Zr2TaBC2 (Cmcm) by DFT (r2SCAN) -> density 8.78 g cm⁻³, atomisation energy per atom 7.70 eV atom⁻¹, N(EF) 0.274 per eV per atom
Bi8Na17Nd11O36 (#8) by r2SCAN+rVV10 -> density 6.31 g cm⁻³, signed distance to the hull of all other phases (positive above) 53 meV atom⁻¹
Cr5Si3 (#22) by DFT (r2SCAN) -> density 5.44 g cm⁻³, signed distance to the hull of all other phases (positive above) 98 meV atom⁻¹, atomisation energy per atom 4.05 eV atom⁻¹, N(EF) 0.43 per eV per atom [lab value: Cr5Si3 (I4/mcm): density = 5.9 g/cm³ (X-ray)]
GaOSr (#129) by DFT (r2SCAN) -> density 5.27 g cm⁻³, atomisation energy per atom 4.32 eV atom⁻¹, N(EF) 0.162 per eV per atom
MnO5RhZr (#14) by r2SCAN+U -> density 6.31 g cm⁻³, signed distance to the hull of all other phases (positive above) 44 meV atom⁻¹
Co5Ga6 (Immm) by DFT (r2SCAN) -> density 8.68 g cm⁻³, signed distance to the hull of all other phases (positive above) 11 meV atom⁻¹, atomisation energy per atom 3.88 eV atom⁻¹, N(EF) 0.40 per eV per atom
As4Co3CuTa (#129) by r2SCAN+rVV10 -> density 9.22 g cm⁻³, signed distance to the hull of all other phases (positive above) 326 meV atom⁻¹, atomisation energy per atom 4.40 eV atom⁻¹, N(EF) 0.49 per eV per atom
Al5Fe2 (#123) by DFT (r2SCAN) -> density 4.07 g cm⁻³, signed distance to the hull of all other phases (positive above) 116 meV atom⁻¹, atomisation energy per atom 4.02 eV atom⁻¹, N(EF) 0.36 per eV per atom [lab value: Al5Fe2 (Cmcm): density = 3.963 g/cm³ (X-ray)]
Co2F2MgO10Si4 (#12) by r2SCAN+U+rVV10 -> density 3.37 g cm⁻³, signed distance to the hull of all other phases (positive above) 7 meV atom⁻¹
Pd2Rh (#139) by DFT (r2SCAN) -> density 12.03 g cm⁻³, signed distance to the hull of all other phases (positive above) 13 meV atom⁻¹, atomisation energy per atom 4.53 eV atom⁻¹, N(EF) 1.43 per eV per atom
CuO4W (#13) by r2SCAN+U -> density 7.84 g cm⁻³, signed distance to the hull of all other phases (positive above) 9 meV atom⁻¹ [lab value: CuO4W (P-1): density = 7.5 g/cm³ (298 K)]
Cu3MoO6 (P-1) by DFT (r2SCAN) -> density 4.96 g cm⁻³, signed distance to the hull of all other phases (positive above) 33 meV atom⁻¹, atomisation energy per atom 4.70 eV atom⁻¹
BIrMn (#189) by DFT (r2SCAN) -> density 12.52 g cm⁻³, signed distance to the hull of all other phases (positive above) 39 meV atom⁻¹, atomisation energy per atom 5.89 eV atom⁻¹, N(EF) 0.39 per eV per atom
MnAu2Sn3 (P-4m2) by DFT (r2SCAN) -> density 9.55 g cm⁻³, signed distance to the hull of all other phases (positive above) 53 meV atom⁻¹, atomisation energy per atom 3.43 eV atom⁻¹, N(EF) 0.31 per eV per atom
AgCu2O4P (#2) by r2SCAN+rVV10 -> density 5.90 g cm⁻³, signed distance to the hull of all other phases (positive above) 47 meV atom⁻¹, atomisation energy per atom 4.64 eV atom⁻¹, N(EF) 0.10 per eV per atom
AsGaGe2 (#160) by DFT (r2SCAN) -> density 5.26 g cm⁻³, signed distance to the hull of all other phases (positive above) 24 meV atom⁻¹, atomisation energy per atom 3.57 eV atom⁻¹
HfSe3Ti (#62) by r2SCAN+rVV10 -> density 7.00 g cm⁻³, signed distance to the hull of all other phases (positive above) 11 meV atom⁻¹, atomisation energy per atom 5.39 eV atom⁻¹, N(EF) 0.36 per eV per atom
P2PtTi3 (#6) by r2SCAN+rVV10 -> density 7.08 g cm⁻³, signed distance to the hull of all other phases (positive above) 76 meV atom⁻¹, atomisation energy per atom 5.82 eV atom⁻¹, N(EF) 0.43 per eV per atom
TiW2O6 (P3m1) by r2SCAN+U -> density 8.59 g cm⁻³, signed distance to the hull of all other phases (positive above) 149 meV atom⁻¹
Lu2O7Zr2 (#38) by DFT (r2SCAN) -> density 7.82 g cm⁻³, signed distance to the hull of all other phases (positive above) 96 meV atom⁻¹, atomisation energy per atom 7.35 eV atom⁻¹
BF3 (#19) by r2SCAN+rVV10 -> density 2.34 g cm⁻³, atomisation energy per atom 5.22 eV atom⁻¹ [lab value: BF3 (phase not stated): density = 1.87 g/cm³ (143 K, solid, relative density)]
As2Se3 (C2/m) by r2SCAN+D4 -> density 5.22 g cm⁻³, signed distance to the hull of all other phases (positive above) 28 meV atom⁻¹ [lab value: As2Se3 (amorphous): density = 4.61 g/cm³ (298 K)]
SnSr2Tl2Zn (#156) by DFT (r2SCAN) -> density 7.31 g cm⁻³, signed distance to the hull of all other phases (positive above) 53 meV atom⁻¹, atomisation energy per atom 2.55 eV atom⁻¹, N(EF) 0.18 per eV per atom
Co2InNi3 (#164) by DFT (r2SCAN) -> density 9.11 g cm⁻³, signed distance to the hull of all other phases (positive above) 61 meV atom⁻¹, atomisation energy per atom 4.33 eV atom⁻¹, N(EF) 0.72 per eV per atom